Formula & Symmetry & Case & Method & Remark & Orbital MR (B ⊥ I, Bλ = 100 T nm, three-axis average) [%] & Orbital MR (B ⊥ I, Bλ = 1000 T nm, three-axis average) [%] & Orbital magnetoresistance with field parallel to current (average of three axes, B times mean free path = 100 T nm) [%] & Orbital magnetoresistance with field parallel to current (average of three axes, B times mean free path = 1000 T nm) [%] \\
\hline
CsCl-type PdLi & Pm-3m & crystal structure from r2SCAN & HSE06 + Boltzmann transport with a constant mean free path & not checked against measurements & 0.032 & 1.4 & 0.008 & 0.47 \\
Os4BaSb12 & Im-3 & crystal structure from r2SCAN & r²SCAN with spin–orbit coupling + Boltzmann transport with a constant mean free path & not checked against measurements & 3.5 & 86 & 1.4 & 24 \\
In4Rh2Sc5 & Pbam & r²SCAN geometry, c < a < b setting & r²SCAN with spin–orbit coupling + Boltzmann transport with a constant mean free path & not checked against measurements & 4.5 & 87 & 1.0 & 12 \\
NiAsSe & P213 & crystal structure from r2SCAN & PBEsol + Boltzmann transport with a constant mean free path & not checked against measurements & 1.2 & 41 & 0.61 & 22 \\
CuZrSi & Pnma & after r2SCAN structural relaxation, unit cell with b < a < c & PBEsol + Boltzmann transport with a constant mean free path & not checked against measurements & 1.6 & 44 & 1.0 & 26 \\
Ti2Ag & I4/mmm & r2SCAN structure & PBEsol + Boltzmann transport with a constant mean free path & not checked against measurements & 0.35 & 17 & 0.24 & 12 \\
PbY3C & Pm-3m & crystal structure from r2SCAN & r²SCAN + Boltzmann transport with a constant mean free path & not checked against measurements & 0.52 & 17 & 0.083 & 1.6 \\
Li2La2Ge3 & Cmcm & r2SCAN structure, axes a < c < b & PBEsol + Boltzmann transport with a constant mean free path & not checked against measurements & 8.8 & 230 & 4.1 & 41 \\
Sn5Na & P-421m & crystal structure from r2SCAN & LAK + Boltzmann transport with a constant mean free path & not checked against measurements & 3.4 & 140 & 0.95 & 17 \\
InNi2Lu2 & P4/mbm & crystal structure from r2SCAN & r²SCAN with spin–orbit coupling + Boltzmann transport with a constant mean free path & not checked against measurements & 3.0 & 70 & 0.70 & 10 \\
CaPtCd & Pnma & r2SCAN structure, axes b < a < c & r²SCAN with spin–orbit coupling + Boltzmann transport with a constant mean free path & not checked against measurements & 3.6 & 69 & 0.90 & 13 \\
Ga3Ti2 & P4/m & crystal structure from r2SCAN & HSE06 + Boltzmann transport with a constant mean free path & not checked against measurements & 1.7 & 53 & 0.63 & 18 \\
Ga2NiLu & Cmcm & relaxed using the r2SCAN functional, a the shortest axis and b the longest & LAK + Boltzmann transport with a constant mean free path & not checked against measurements & 1.4 & 27 & 0.35 & 8.4 \\
NiSbSe & P213 & crystal structure from r2SCAN & PBEsol + Boltzmann transport with a constant mean free path & not checked against measurements & 1.2 & 50 & 0.78 & 28 \\
RhNbSi & Pnma & after r2SCAN structural relaxation, unit cell with b < a < c & HSE06 + Boltzmann transport with a constant mean free path & not checked against measurements & 2.7 & 92 & 1.2 & 29 \\
CaNi2As2 & I4/mmm & r2SCAN structure & r²SCAN with spin–orbit coupling + Boltzmann transport with a constant mean free path & not checked against measurements & 0.70 & 22 & 0.17 & 6.6 \\
Ni2La3B2N3 & I4/mmm & crystal structure from r2SCAN & HSE06 + Boltzmann transport with a constant mean free path & not checked against measurements & 2.2 & 59 & 1.2 & 21 \\
Cu2BaAs2 & I4/mmm & crystal structure from r2SCAN & r²SCAN with spin–orbit coupling + Boltzmann transport with a constant mean free path & not checked against measurements & 1.3 & 36 & 0.45 & 9.5 \\
Ta3Ca2Na2O10 & I4/mmm & crystal structure from r2SCAN & PBEsol + Boltzmann transport with a constant mean free path & not checked against measurements & 0.87 & 56 & 0.31 & 3.8 \\
Rh4YB4 & P42/nmc & crystal structure from r2SCAN & LAK + Boltzmann transport with a constant mean free path & not checked against measurements & 2.0 & 39 & 1.1 & 19 \\
Ni11Hf9 & I4/m & crystal structure from r2SCAN & HSE06 + Boltzmann transport with a constant mean free path & not checked against measurements & 4.3 & 120 & 2.2 & 30 \\
L21 SnNi2Sc & - & crystal structure from r2SCAN & r²SCAN + Boltzmann transport with a constant mean free path & not checked against measurements & 1.4 & 34 & 0.79 & 15 \\
Li13Sn5 & P-3m1 & r2SCAN structure & PBEsol + Boltzmann transport with a constant mean free path & not checked against measurements & 1.8 & 59 & 1.2 & 25 \\
theta-tantalum nitride & - & crystal structure from r2SCAN & LAK + Boltzmann transport with a constant mean free path & not checked against measurements; its Fermi surface is small, so slight doping could change this greatly & 1.9 & 150 & 0.035 & 0.70 \\